First-principles data

Within DD-r2SCAN, the hafnium-zirconium pair (Hf_Al–Zr_Al) in α-Al2O3 (ground-state configuration in each charge state) (remark: the supercell may bias an open shell's anisotropy; not checked against measurements) is found to have a minimum eigenvalue of the elastic dipole tensor P(q = -1), electron chemical potential at the VBM (positive for a defect that expands the host) of 33.1 eV, an intermediate principal value of the elastic dipole tensor (positive = expansive) for charge state -1, Fermi level at the VBM of 44.8 eV and a largest principal value of the elastic dipole tensor in charge state -1 with the Fermi level at the VBM (positive for lattice expansion) of 56.9 eV.